When gaseous Si(OCH3)3(CHCH2CH3) is calculated with ωB97X-D3(BJ), the dipole moment is 0.99 D.
When gaseous SnMe3(CH2Ph) is calculated with PBE0-D3(BJ), the dipole moment is 0.91 D, the HOMO energy is -6.30 eV, the calculated HOMO-LUMO gap is 5.92 eV, the zero-point energy is 594.0 kJ/mol, the standard entropy at 298 K is 509 J/(mol K) and the harmonic wavenumber of the strongest infrared band is 780 cm-1.
We ran ωB97X-V on gaseous RuO3(OSiH2OSiH2OH)(OH) (remark: a species has a lower, rearranged form) and found that its dipole moment is 1.44 D.
When gaseous CH3NCCH2 is calculated with PBE0-D3(BJ), the dipole moment is 1.37 D, the HOMO energy is -6.63 eV, the calculated HOMO-LUMO gap is 6.44 eV, the zero-point energy is 190.5 kJ/mol and the standard entropy at 298 K is 288 J/(mol K).
We ran PBE0-D3(BJ) on gaseous PdMe2(cod) (cod: 1,5-cyclooctadiene) and found that its dipole moment is 4.11 D, its HOMO energy is -5.93 eV, its calculated HOMO-LUMO gap is 5.19 eV, its zero-point energy is 669.9 kJ/mol, its standard entropy at 298 K is 463 J/(mol K) and its harmonic wavenumber of the strongest infrared band is 3024 cm-1.
When gaseous Cu(hfac)2(C2H4) (hfac: hexafluoroacetylacetonato) is calculated with PBE0-D3(BJ), the dipole moment is 1.02 D, the HOMO energy is -8.01 eV, the calculated HOMO-LUMO gap is 4.76 eV, the zero-point energy is 493.8 kJ/mol, the standard entropy at 298 K is 809 J/(mol K) and the harmonic wavenumber of the strongest infrared band is 1240 cm-1.
When gaseous Sn(NEtMe)2 (name: bis(ethylmethylamido)tin) is calculated with ωB97M-V without VV10//ωB97X-D3(BJ), the dipole moment is 0.26 D.
When the isolated neutral B–Al diatomic system (lowest electronic state found, positive if the Al end is positive) is calculated with scalar-relativistic r2SCAN, the dipole moment (1.3 Å apart) is 0.71 D, the dipole moment (1.4 Å apart) is 0.84 D, the dipole moment (1.5 Å apart) is 0.99 D, the dipole moment (1.6 Å apart) is 1.12 D and the dipole moment (1.8 Å apart) is 1.35 D.
We ran PBE0-D3(BJ) on gaseous ZrI4 and found that its dipole moment is 0.00 D, its HOMO energy is -7.91 eV, its calculated HOMO-LUMO gap is 4.90 eV, its zero-point energy is 7.1 kJ/mol and its standard entropy at 298 K is 421 J/(mol K).
When gaseous SiH3(dmp) (name: (3-dimethylaminopropyl)silane) is calculated with ωB97M-V without VV10//ωB97X-D3(BJ), the dipole moment is 2.31 D.
When gaseous NbBr4 is calculated with ωB97X-D3(BJ), the dipole moment is 0.00 D.
When the isolated neutral Zr–Pd diatomic system (lowest electronic state found, positive if the Pd end is positive) is calculated with scalar-relativistic r2SCAN, the dipole moment (1.3 Å apart) is -1.08 D, the dipole moment (1.4 Å apart) is -1.36 D, the dipole moment (1.5 Å apart) is -1.53 D, the dipole moment (1.6 Å apart) is -1.66 D, the dipole moment (1.8 Å apart) is -1.97 D and the dipole moment (2 Å apart) is -2.38 D.
We ran ωB97M-V without VV10//ωB97X-D3(BJ) on gaseous Fe(dmbd)(CO)2 (name: dicarbonyl(2,3-dimethylbutadiene)iron) (remark: a ground state's spin is unsure) and found that its dipole moment is 1.33 D.
When an isolated pair of neutral S and Ge atoms (lowest electronic state found, positive if the Ge end is positive) is calculated with scalar-relativistic r2SCAN, the dipole moment (1.8 Å apart) is 1.04 D.
We ran ωB97X-D3(BJ) on gaseous MoH(O)Cl2 and found that its dipole moment is 0.40 D.
We ran PBE0-D3(BJ) on gaseous CrF4 and found that its dipole moment is 0.00 D, its HOMO energy is -10.05 eV, its calculated HOMO-LUMO gap is 5.88 eV, its zero-point energy is 24.8 kJ/mol, its standard entropy at 298 K is 317 J/(mol K) and its harmonic wavenumber of the strongest infrared band is 803 cm-1.
We ran scalar-relativistic r2SCAN on the isolated neutral Be–F diatomic system (lowest electronic state found, positive if the F end is positive) and found that its dipole moment (0.05 Å apart) is 0.02 D, its dipole moment (0.07 Å apart) is 0.25 D, its dipole moment (0.1 Å apart) is 1.03 D, its dipole moment (0.125 Å apart) is 1.17 D, its dipole moment (0.15 Å apart) is 0.61 D and its dipole moment (0.2 Å apart) is -0.51 D.
We ran PBE0-D3(BJ) on gaseous BF3(OMe2) and found that its dipole moment is 5.44 D, its HOMO energy is -9.70 eV, its calculated HOMO-LUMO gap is 9.27 eV, its zero-point energy is 250.9 kJ/mol, its standard entropy at 298 K is 364 J/(mol K) and its harmonic wavenumber of the strongest infrared band is 1302 cm-1.
We ran scalar-relativistic r2SCAN on the isolated neutral N–La diatomic system (lowest electronic state found, positive if the La end is positive) and found that its dipole moment (1.1 Å apart) is 2.35 D, its dipole moment (1.2 Å apart) is 2.82 D, its dipole moment (1.3 Å apart) is 3.59 D, its dipole moment (1.4 Å apart) is 4.46 D and its dipole moment (1.5 Å apart) is 5.33 D.
When gaseous Cu(thd)2 (thd: 2,2,6,6-tetramethyl-3,5-heptanedionato) is calculated with PBE0-D3(BJ), the dipole moment is 0.01 D, the HOMO energy is -6.34 eV, the calculated HOMO-LUMO gap is 4.81 eV, the zero-point energy is 1485.2 kJ/mol, the standard entropy at 298 K is 818 J/(mol K) and the harmonic wavenumber of the strongest infrared band is 1631 cm-1.
We ran PBE0-D3(BJ) on gaseous [Ti(NMe2)4]2 and found that its dipole moment is 0.00 D, its HOMO energy is -5.72 eV, its calculated HOMO-LUMO gap is 5.22 eV, its zero-point energy is 1715.4 kJ/mol, its standard entropy at 298 K is 1021 J/(mol K) and its harmonic wavenumber of the strongest infrared band is 2965 cm-1.
We ran ωB97X-D3(BJ) on gaseous Ir(EtCp)(SiH3)2 and found that its dipole moment is 5.20 D.
We ran ωB97M-V without VV10//ωB97X-D3(BJ) on gaseous TiMeCl (name: chloro(methyl)titanium) and found that its dipole moment is 3.24 D.
When gaseous CrOF2 (name: difluorooxochromium) is calculated with ωB97M-V without VV10//ωB97X-D3(BJ), the dipole moment is 0.66 D.
When an isolated pair of neutral Se and In atoms (lowest electronic state found, positive if the In end is positive) is calculated with scalar-relativistic r2SCAN (remark: the basis may hold a barely bound electron too tightly), the dipole moment (0.4 Å apart) is -2.36 D.
We ran ωB97X-D3(BJ) on gaseous In(SiCl3)Cl2 and found that its dipole moment is 2.19 D.
When gaseous RhH(CH3)Cl(PF3) is calculated with ωB97X-D3(BJ), the dipole moment is 3.69 D.
We ran PBE0-D3(BJ) on gaseous Mo(OiPr)5 and found that its dipole moment is 1.25 D, its HOMO energy is -5.41 eV, its calculated HOMO-LUMO gap is 3.48 eV, its zero-point energy is 1290.1 kJ/mol, its standard entropy at 298 K is 793 J/(mol K) and its harmonic wavenumber of the strongest infrared band is 999 cm-1.
We ran PBE0-D3(BJ) on gaseous HfCl4(CO) and found that its dipole moment is 2.38 D, its HOMO energy is -9.36 eV, its calculated HOMO-LUMO gap is 6.71 eV, its zero-point energy is 31.3 kJ/mol, its standard entropy at 298 K is 436 J/(mol K) and its harmonic wavenumber of the strongest infrared band is 381 cm-1.
We ran PBE0-D3(BJ) on gaseous S(OMe)2 and found that its dipole moment is 1.28 D, its HOMO energy is -6.36 eV, its calculated HOMO-LUMO gap is 6.22 eV, its zero-point energy is 224.3 kJ/mol, its standard entropy at 298 K is 341 J/(mol K) and its harmonic wavenumber of the strongest infrared band is 1036 cm-1.
When gaseous ZnCl2(PMe3) is calculated with PBE0-D3(BJ), the dipole moment is 8.30 D, the HOMO energy is -7.41 eV, the calculated HOMO-LUMO gap is 6.63 eV, the zero-point energy is 306.1 kJ/mol, the standard entropy at 298 K is 468 J/(mol K) and the harmonic wavenumber of the strongest infrared band is 982 cm-1.
We ran PBE0-D3(BJ) on gaseous IrCp(CO)(py) (py: pyridine) and found that its dipole moment is 4.82 D, its HOMO energy is -4.66 eV, its calculated HOMO-LUMO gap is 3.06 eV, its zero-point energy is 483.2 kJ/mol, its standard entropy at 298 K is 473 J/(mol K) and its harmonic wavenumber of the strongest infrared band is 2028 cm-1.